DFT results

formula  space group  system  functional  remark  result
CHCCHCHCCH₂C/Ir(100) adsorption system  -  -  r²SCAN+rVV10//rev-vdW-DF2  the same calculation in rev-vdW-DF2 missed its lab check  E_f (vs. CH₄(g), H₂(g)) 5.56 eV
clean α-MoO₃(010) surface  -  ligand transfer O* + CH3COCl → O-CO(CH3)* + Cl*, which hands Cl to a top Mo atom (originally bonded to 6 O), lateral cell area of 1.29 nm²  rev-vdW-DF2//r²SCAN+rVV10  not checked against measurements; the slab may be too thin  energy of adsorption before the reaction step (negative if bound) -0.29 eV; ΔE_rxn (separated reactants → product) 0.38 eV
amorphous In-Ga-O with In:Ga = 1:2  -  In atom (bonded to 6 O; 3.92 Å from the defect) at interstitial H (charge +1; as a hydroxyl; nearest metals In at 2.5 Å, In at 2.5 Å, In at 2.7 Å, Ga at 2.7 Å and Ga at 2.7 Å)  r2SCAN  not checked against measurements; a learned potential made the glass; without the cell's charged background, about 0.2 eV higher per unit of positive charge; with the core hole its sign may differ  In 1s binding energy shift in the initial-state approximation, relative to the In mean in the pristine film -0.43 eV; In 1s BE shift (initial state only, same atom, defective minus pristine) 0.05 eV
gas-phase abstraction pathway from RuH₂(PF₃)₄ + CH₃ to RuH(PF₃)₄ + CH₄  -  -  ωB97X-D3(BJ)  -  r(Ru–H) of the reacting bond in the first reactant 1.63 Å; MBO of the reacting Ru–H bond in reactant 1 0.80; atomic charge of Ru in the first reactant from Hirshfeld population analysis -0.03 e
amorphous In-Ga-Zn oxide (In:Ga:Zn = 1:2:1)  -  O atom (neighbours Ga at 1.93 Å (which has 5 O), Ga at 1.95 Å (4 O), Zn at 1.98 Å (4 O), Zn at 2.16 Å (5 O)), defect-free, quenched sample 5, 1 eV broadening, energy scale calibrated to ZnO's measured peak  r²SCAN with half a core hole  such values missed their lab check; a learned potential made the glass  O K-edge onset energy (σ = 0.25 Mb) 532.64 eV; O K-edge absorption centroid position in the 528–548 eV window 539.18 eV; energy position of peak 1 of 2 in the O K-edge X-ray absorption near-edge structure 535.6 eV; photon energy of O K-edge absorption peak 2 of 2 538.2 eV
diamond-cubic Ge  Fd3̄m  C_Ge-S_Ge, at the measured lattice, charge +1, spin 1/2, about C3v symmetry, nucleus: Ge with 1 C at 2.00 Å and 3 Ge at 2.46 to 2.50 Å, 2.0 Å from the atom with the most spin, mean of 3 alike  DD-PBE0 on HSE06 geometries  -  site spin magnetisation (Voronoi-cell integration) -0.002 electrons
fluorinated monoclinic HfO2(001), with 7.6 bridging F per nm²  -  surface F atom (bonded to 2 Hf, and to Hf of the adsorbate; level with the adsorbate-free surface's top heavy atom) beside intact adsorbed HfCp(NMe2)3, coverage 0.95 per nm²  r²SCAN ΔSCF on r²SCAN+rVV10 geometries  its lab check passed, but had no case like this; one of several forms of this termination; the surface is metastable, as it has a lower form  BE(F 1s) relative to E_vac of the surface prior to adsorption (single-line experimental calibration) 691.40 eV
amorphous SiO2 with 4.1 OH per nm²  -  reaction O-H* + O-Cu(acac)* → (O)2Cu* + Hacac (later ligand exchange; following O-H* + Cu(acac)2 → O-Cu(acac)* + Hacac; the grafted Cu is bonded to one O and one OH of the surface), 1.45 nm² cell  r²SCAN+rVV10  one patch of a glass that a learned potential made  ZPE correction to the barrier -0.09 eV